Simulation summary

B3LYP-D4/C-PCM run on first intermediate in the aqueous cleavage of the Zr-O bond of Zr(OSiH3)2(OH)-OSiH3 (a cluster model of a silicate of Zr) by F⁻, 3 further explicit waters, etchant at 1 mol/L, a path on which the metal first binds the new group; at this point: with the bond whole and a new group other than water on the metal finished: Zr-O distance (bond to the leaving group) = 2.025 Å, Zr-F distance (new bond) = 2.039 Å, angle between the new bond and the bond to the leaving group = 95 degrees
B3LYP-D4/C-PCM run on first intermediate along the pathway for aqueous Zr–O cleavage by H3PO4 in ZrO2 modeled as the Zr(OH)3-OZr(OH)3 cluster, no further explicit waters, etchant at 1 mol/L, a path on which the metal first binds the new group; at this point: with the bond whole and a new group other than water on the metal finished: Zr-O distance (bond to the leaving group) = 1.976 Å
B3LYP-D4/C-PCM run on the second intermediate in the aqueous cleavage of the Zr-O bond of Zr(OH)3-OZr(OH)3 (a cluster model of ZrO2) by H3PO4, 4 further explicit waters, etchant at 1 mol/L, a path on which the metal first binds the new group; at this point: with the bond whole and a new group other than water on the metal finished: Zr-O distance (bond to the leaving group) = 2.379 Å
B3LYP-D4/C-PCM run on second intermediate formed when F⁻ cleaves the Zr-O bond of Zr(OH)F2-OZr(OH)3 (cluster model of ZrO2) in water, 3 further explicit waters, etchant at 1 mol/L, a path on which the metal first binds the new group; at this point: with the bond whole and a new group other than water on the metal finished: Zr-O distance (bond to the leaving group) = 2.186 Å
B3LYP-D4/C-PCM run on first transition state in the aqueous cleavage of the Zr-O bond of Zr(OH)3-OSi(OH)3 (a cluster model of a silicate of Zr) by F⁻, 3 further explicit waters, etchant at 1 mol/L, a path on which the metal first binds the new group; at this point: Zr-F forms and Zr-O breaks finished: Zr-O distance (bond to the leaving group) = 2.055 Å, magnitude of the imaginary frequency = 51 cm-1, Zr-F distance (forming bond) = 2.768 Å, angle between the forming bond and the bond to the leaving group = 75 degrees
B3LYP-D4/C-PCM run on fourth transition state in the aqueous cleavage of the Zr-O bond of Zr(OH)3-OSi(OH)3 (a cluster model of a silicate of Zr) by H2O2 (keeping its O-O bond), 3 further explicit waters, etchant at 1 mol/L, a path on which the metal first binds the new group; at this point: 2 H transfers finished: Zr-O distance (bond to the leaving group) = 2.343 Å, magnitude of the imaginary frequency = 675 cm-1